| formula | space group | case | method | remark | calculated band gap [eV] |
|---|---|---|---|---|---|
| Mo₂WTe₆ | C2/m | +2.4% biaxial strain in the (001) plane | HSE | - | 0.00 |
| Pt₂SnHfS₈ | P2/m | - | HSE06@PBE | - | 1.55 |
| Ru₆Zr₂C | Fm-3m | on the lattice of Ti2Ru6C | r²SCAN | - | 0.00 |
| SnIn₂MnO₆ | R3 | +3% biaxial strain in the (10-10) plane | PBEsol+DMFT | - | 1.65 |
| MoMgCa₂O₆ | C2/m | - | HSE | - | 3.74 |
| Anh-B (Mg₁₄Si₅O₂₄) | - | +1% biaxial strain in the (001) plane | HISS | - | 7.78 |
| C₆H₂Cl₂O₄ | P2₁/c | +2% biaxial strain in the (001) plane | r²SCAN | - | 1.27 |
| ordered Hg₀.₄Mg₀.₆S₀.₂Se₀.₈ | R3m | - | GGA-PBEsol | doubtful: the gap is so narrow that the bands may be crossed or inverted | 0.14 |